Computed values

According to r2SCAN+rVV10, TiTeS (R-3m) has an exfoliation energy of 19.4 meV/Å², an exfoliation energy of 72 meV/atom, a layer states at Fermi level of 0.31 per eV per atom, a layer step in vacuum level of 0.33 eV and a layer thickness between outermost nuclei of 3.07 Å.

At the r2SCAN level, the (12-1) surface of PdS2O7 (P21/c) (ending in half a plane of O over 2 O, half a plane of O and SO2) shows a surface energy of 0.35 J/m².